{"formula": "Si-site Al at the commensurate tetragonal WSi2(110)/TiN(111) heterointerface, N-terminated on the TiN side", "case": "0.71 nm² of interface per solute atom, surface cell ratio 4:9, relative rotation 0.2°, residual TiN strain 1.2% / 0.4%", "xc": "PBEsol", "remark": "not checked against measurements; an idealized interface, with no sites tried inside the TiN", "segregation energy from a substitutional site in bulk WSi2 (negative if bound) (most stable site) [eV]": -0.66}
{"formula": "Ti substituting for Si at the coincidence interface of tetragonal WSi2(110) with Ta-terminated WC-type TaN(0001)", "case": "substituting on the most open Si site, one solute atom per 0.71 nm², matched at 4:9 surface cells, rotated by 0.2°, TaN strained by 3.1% and 2.3%", "xc": "r2SCAN", "remark": "not checked against measurements; an idealized interface, with no sites tried inside the TaN", "segregation energy from a substitutional site in bulk WSi2 (negative if bound) [eV]": -1.08}
{"formula": "B substituting for Si at the coincidence interface of tetragonal WSi2(110) with Si-terminated 3C-SiC(111)", "case": "substituting on the most open Si site, one solute atom per 0.71 nm², matched at 4:9 surface cells, rotated by 0.2°, SiC strained by -1.7% and -2.5%", "xc": "r2SCAN", "remark": "not checked against measurements; an idealized interface, with no sites tried inside the SiC", "segregation energy from a substitutional site in bulk WSi2 (negative if bound) [eV]": 0.09}
{"formula": "Ru substituting for W at the (211) twin boundary in C11b WSi2", "case": "most compressed W substitutional site, solute coverage 1/0.85 nm⁻²", "xc": "r2SCAN", "remark": "not checked against measurements", "segregation energy from a substitutional site in bulk WSi2 (negative if bound) [eV]": -0.43}